## P1 Sc5 Te4 (Immm)
HSE06 results
formation energy: -1.36 eV/atom